Calculated properties

crystal & symmetry & case & functional & result \\
\hline
Hf$_2$ZrTaSi$_4$ & Pmmm & at 12 GPa & r2SCAN & electronic density of states near the Fermi level (within about 0.2 eV) 0.448 states/eV per atom \\
Cr$_3$Ru$_3$P$_2$ & Pm & - & LDA & electronic density of states near the Fermi level (within about 0.2 eV) 0.844 states/eV per atom \\
CaNi$_2$ & Fd-3m & on the lattice of CaPd2 & LDA & electronic density of states near the Fermi level (within about 0.2 eV) 1.108 states/eV per atom; spin polarization around the Fermi energy -12.09 %; maximum local spin moment 0.130 Bohr magnetons \\
InGaP$_2$ & R-3m & - & RPBE & electronic density of states near the Fermi level (within about 0.2 eV) 0.538 states/eV per atom \\
MgIn$_3$ & P4/mmm & started as Cmmm & MS2 & electronic density of states near the Fermi level (within about 0.2 eV) 0.455 states/eV per atom \\
Tl$_2$CO & P3m1 & - & r2SCAN & electronic density of states near the Fermi level (within about 0.2 eV) 0.209 states/eV per atom; average v$_F$ 4.316 10⁵ m/s \\
WTiS$_3$Se & P3m1 & - & optB88-vdW & electronic density of states near the Fermi level (within about 0.2 eV) 0.283 states/eV per atom \\
merenskyite (PdTe$_2$) & - & at 6 GPa & rSCAN & electronic density of states near the Fermi level (within about 0.2 eV) 0.463 states/eV per atom \\